When Zn31.8In5.6W5.6O57 glass is calculated with r2SCAN+rVV10 (remark: a learned potential made the glass), the high-frequency dielectric constant is 4.14 and the total static dielectric constant is 12.9.
When IGTO glass (In:Ga:Sn = 57:33:10) is calculated with r2SCAN+rVV10 (remark: a learned potential made the glass), the high-frequency dielectric constant is 4.19 and the total static dielectric constant is 15.2.
When Al-doped Ta2O5 glass (15 cation % Al) is calculated with r2SCAN+rVV10 (remark: a learned potential made the glass), the high-frequency dielectric constant is 4.01 and the total static dielectric constant is 17.3.
When (Al0.8La0.2)2O3 glass is calculated with r2SCAN+rVV10 (remark: a learned potential made the glass), the high-frequency dielectric constant is 3.11 and the total static dielectric constant is 12.0.
We ran r2SCAN+rVV10 on Si33.4Ca4.1O45.6N16.9 glass (remark: a learned potential made the glass) and found that its high-frequency dielectric constant is 2.70 and its total static dielectric constant is 6.14.
When Si17.4La8.7Zr8.7O65.2 glass is calculated with r2SCAN+rVV10 (remark: a learned potential made the glass), the high-frequency dielectric constant is 3.29 and the total static dielectric constant is 12.8.
We ran r2SCAN+rVV10 on B0.427C0.348N0.225:H glass (11 at.% H, mass density 3.148 g cm⁻³) (remark: a learned potential made the glass; the glass is under strong stress) and found that its high-frequency dielectric constant is 8.08 and its total static dielectric constant is 12.4.
We ran r2SCAN+rVV10 on Zr17.8Bi13.1Ti4.6O64.5 glass (remark: a learned potential made the glass) and found that its high-frequency dielectric constant is 4.95 and its total static dielectric constant is 28.6.